Computed values

HSE run on Zr₃FeAl₃Si₂ in P6̄2m, No. 189, substitutional hafnium impurity at the zirconium site, 11.1% Hf finished: near-Fermi-level density of states (DOS, window half-width ≈ 0.4 eV) = 0.416 states/eV per atom
HSE run on PtSe in Fm3̄m, No. 225 finished: near-Fermi-level density of states (DOS, window half-width ≈ 0.4 eV) = 0.373 states/eV per atom
r²SCAN+SOC run on Au₁₂AgZn₃ in P4/mmm, No. 123, neutral gold vacancy (site 2 of 5), 32-atom cell finished: near-Fermi-level density of states (DOS, window half-width ≈ 0.4 eV) = 0.284 states/eV per atom
r²SCAN run on PdNi₇ in P4/mmm, No. 123, substitutional copper impurity at the nickel site (site 2 of 4), 7.14% Cu finished: near-Fermi-level density of states (DOS, window half-width ≈ 0.4 eV) = 1.158 states/eV per atom, degree of spin polarisation around EF = -71.93 %, net μ_spin per cell = 9.776 Bohr magnetons, largest single-site spin moment (m_max) = 0.828 Bohr magnetons
HSE run on Sc₈RuCu₂ in P1̄, No. 2 finished: near-Fermi-level density of states (DOS, window half-width ≈ 0.4 eV) = 0.438 states/eV per atom
vdW-DF run on Pt₄S₃Se₃Te₂ in P1, No. 1, substitutional antimony impurity at the tellurium site (site 1 of 2), 1 in 4 finished: near-Fermi-level density of states (DOS, window half-width ≈ 0.4 eV) = 0.331 states/eV per atom
r²SCAN run on LaNiIn in P31m, No. 157, substitutional gold impurity at the nickel site (6-fold site), 1 in 9 finished: near-Fermi-level density of states (DOS, window half-width ≈ 0.4 eV) = 0.670 states/eV per atom
r²SCAN run on rocksalt cadmium(II) oxide, substitutional fluorine impurity at the oxygen site, 1 in 16 finished: near-Fermi-level density of states (DOS, window half-width ≈ 0.4 eV) = 0.036 states/eV per atom
r²SCAN run on TaNi5 in F-43m finished: near-Fermi-level density of states (DOS, window half-width ≈ 0.4 eV) = 0.848 states/eV per atom
r²SCAN+SOC run on Zr₄GaAl in P4/mcc, No. 124 finished: near-Fermi-level density of states (DOS, window half-width ≈ 0.4 eV) = 1.051 states/eV per atom
WC run on Nb₂Mo₃ in R3̄m, No. 166, neutral boron in an interstitial position, 35-atom cell finished: near-Fermi-level density of states (DOS, window half-width ≈ 0.4 eV) = 0.573 states/eV per atom
HSE run on LaCo₄B in P6/mmm, No. 191, substitutional gadolinium impurity at the lanthanum site (18-fold site), 1 in 6 (remark: doubtful: the cell isn't fully relaxed) finished: near-Fermi-level density of states (DOS, window half-width ≈ 0.4 eV) = 0.348 states/eV per atom, degree of spin polarisation around EF = -7.19 %, net μ_spin per cell = 45.09 Bohr magnetons, largest single-site spin moment (m_max) = 6.824 Bohr magnetons